ωB97M-V/SMD//B3LYP-D4 predicts that the aqueous cleavage of the Ge-H bond of GeH3-H by HF2⁻ with NH4⁺ (3 further explicit waters, etchant at 1 mol/L, its parts already together, direct path with no adduct) (remark: this method missed its lab check) has a ΔGRC relative to isolated reactants (T = 25 °C) of 29.5 kJ mol⁻¹, a ΔG(separated reactants → TS) at 25 °C for Ge–H rupture accompanied by Ge–F formation and H transfer of 127.5 kJ mol⁻¹ and a free energy of the product complex with respect to the isolated reactants at 25 °C of 14.1 kJ mol⁻¹. DLPNO-CCSD(T)/CBS//B3LYP-D4 plus ωB97M-V/SMD solvation gives the solution-phase oxidation by ClO⁻ of the Si–Si linkage in Si(SiH3)(OH)2–SiH3 (a cluster mimicking silicon, with water as solvent) (3 further explicit waters, etchant at 1 mol/L, one-step oxidation) (remark: this method missed its lab check) a ΔGRC relative to isolated reactants (T = 25 °C) of 15.6 kJ mol⁻¹, a Gibbs energy of the transition state relative to the separated reactants (2 Si-O bonds form, Si-Si breaks and O-Cl breaks, 25 °C) of 44.5 kJ/mol and a free energy of the product complex with respect to the isolated reactants at 25 °C of -516.0 kJ mol⁻¹. ωB97M-V/SMD//B3LYP-D4 gives the aqueous cleavage of the Sn-O bond of Sn(OH)3-OGa(OH)2(H2O) (a cluster model of an oxide of In, Ga, Zn or Sn, such as IGZO or ITO) by water (3 further explicit waters, in pure water, hydrolysis) (remark: this method missed its lab check; includes the metal's uptake of water; the metal may hold too few waters; forms with a further bridge, which can be much lower, were left out) a ΔGRC relative to isolated reactants (T = 25 °C) of -72.0 kJ mol⁻¹ and a free energy of the product complex with respect to the isolated reactants at 25 °C of -53.6 kJ mol⁻¹. ωB97M-V/C-PCM//B3LYP-D4 predicts that Mo–O bond scission in MoO2(OH)-OMoO2OH, a molecular model of MoO3, via acidic hydrolysis with H3O⁺ in water (2 further explicit waters, etchant at 1 mol/L, hydrolysis) (remark: this method missed its lab check; includes the metal's uptake of water; the metal may hold too few waters; forms with a further bridge, which can be much lower, were left out) has a ΔGRC relative to isolated reactants (T = 25 °C) of 10.5 kJ mol⁻¹, a ΔGTS (relative to separated reactants, Mo-O breaking, H transfer, T = 25 °C) of 28.1 kJ mol⁻¹ and a free energy of the product complex with respect to the isolated reactants at 25 °C of 33.1 kJ mol⁻¹.